Computed values

amorphous ZrO2 on amorphous Al2O3, O vacancy (charge +1; spin moment 1 μB; 1.7 Å into the amorphous ZrO2 from the interface; nearest its centre are O at 1.4 Å, Al at 1.6 Å and O at 1.7 Å) in a stack by PBEsol on HSE06 geometries (remark: atoms' shifts narrowly missed their lab check; one small model of the interface; includes a wider rearrangement of the stack; the carrier is trapped on other atoms nearby) => defect-induced initial-state Zr 3d core-level shift for one atom 2.9 Å from the defect center 0.19 eV, defect-induced initial-state O 1s core-level shift for one atom 3.0 Å from the defect center 0.11 eV, defect-induced initial-state O 1s core-level shift for one atom 3.1 Å from the defect center 0.21 eV, defect-induced initial-state O 1s core-level shift for one atom 3.2 Å from the defect center 0.11 eV, defect-induced initial-state O 1s core-level shift for one atom 3.3 Å from the defect center 0.27 eV, defect-induced initial-state O 1s core-level shift for one atom 3.5 Å from the defect center 0.14 eV